{"compound": "orthorhombic Ga₅P₃Se₃", "space_group": "Pmm2", "method": "a fit to the RPA's screening (on r2SCAN's bands)", "screening parameter [Å⁻¹]": 1.22}
{"compound": "orthorhombic O₄SnW", "method": "a fit to the RPA's screening (on r2SCAN's bands)", "screening parameter [Å⁻¹]": 1.32}
{"compound": "Al3BN4", "space_group": "Cm", "method": "a fit to the RPA's screening (on r2SCAN's bands)", "screening parameter [Å⁻¹]": 1.43}
{"compound": "monoclinic AgBiO₂", "space_group": "P2₁/m", "method": "a fit to the RPA's screening (on r2SCAN's bands)", "screening parameter [Å⁻¹]": 1.30}
{"compound": "orthorhombic Bi₂STe₂", "space_group": "Pnma", "method": "a fit to the RPA's screening (on r2SCAN's bands)", "screening parameter [Å⁻¹]": 1.17}
{"compound": "orthorhombic Mg₂S₂SeZn", "space_group": "Cmc2₁", "method": "a fit to the RPA's screening (on r2SCAN's bands)", "screening parameter [Å⁻¹]": 1.20}
{"compound": "Ag2GaAlTe4", "space_group": "I-4", "method": "a fit to the RPA's screening (on r2SCAN's bands)", "screening parameter [Å⁻¹]": 1.15}
{"compound": "rhombohedral InSe₂Y", "space_group": "R-3m", "method": "a fit to the RPA's screening (on r2SCAN's bands)", "screening parameter [Å⁻¹]": 1.20}
{"compound": "MgSnP2", "space_group": "I-42d", "method": "a fit to the RPA's screening (on r2SCAN's bands)", "screening parameter [Å⁻¹]": 1.17}
{"compound": "tetragonal BeCaO₂", "space_group": "I-42d", "method": "a fit to the RPA's screening (on r2SCAN's bands)", "screening parameter [Å⁻¹]": 1.48}
{"compound": "B3 AlSb", "method": "a fit to the RPA's screening (on r2SCAN's bands)", "screening parameter [Å⁻¹]": 1.12}
{"compound": "tetragonal Ba₃In₂O₆", "space_group": "I4/mmm", "method": "a fit to the RPA's screening (on r2SCAN's bands)", "screening parameter [Å⁻¹]": 1.34}
{"compound": "InGa2P3", "space_group": "Cc", "method": "a fit to the RPA's screening (on r2SCAN's bands)", "screening parameter [Å⁻¹]": 1.23}